At the PBEsol level, boron substituting for silicon (BSi) in GeSiCSn (space group No. 160) (on 1 of 7 sublattice sites) shows a density of states within about 0.4 eV of the Fermi energy of 0.102 states/eV per atom.